Simulation summary

HSE06 run on Ca2GeS4 in Fddd, (001) surface, 7.5 Å film finished: calculated minimum direct band gap = 3.519 eV
N12-SX run on orthorhombic Bi₂S₂Se in #71 finished: calculated minimum direct band gap = 1.607 eV
HSE06 run on (100) orthorhombic Ag₃AsSe₄ surface in #31, t_film = 4.0 Å finished: calculated minimum direct band gap = 1.297 eV
HSE06 run on Ga3AlP3Sb in R3m, (11-20) surface, 4.0 Å film finished: calculated minimum direct band gap = 2.545 eV
HSE06 run on orthorhombic Ag₂GeO₃ in #36 (remark: doubtful: it relaxed to a cell whose proportions differ from the given one's by over 8%) finished: calculated minimum direct band gap = 1.696 eV
HISS run on monoclinic CaSe₂O₅ in #15 finished: calculated minimum direct band gap = 5.855 eV
HSE06 run on Fr₄OCl₂, slab model of the (100) surface, around 14 Å in thickness, indices relative to the ordered structure's axes, outermost Fr exchanged for Cs finished: calculated minimum direct band gap = 1.407 eV
HSE06 run on (010) orthorhombic AlNbO₄ surface in #18, t_film = 7.4 Å finished: calculated minimum direct band gap = 3.917 eV
HSE06 run on (110) tetragonal Sc₂InAlN₄ surface in #123, t_film = 11.1 Å finished: calculated minimum direct band gap = 1.509 eV
rVV10 run on rhombohedral GeTiSe₃ in #148, nanosheet, layer count 2 finished: calculated minimum direct band gap = 0.563 eV
PBEsol run on (100) tetragonal ordered Mg₀.₄Zn₀.₆S surface in #119, t_film = 5.8 Å finished: calculated minimum direct band gap = 2.235 eV
r2SCAN run on tetragonal CsRbH₂Cl₄ in #97 finished: calculated minimum direct band gap = 6.084 eV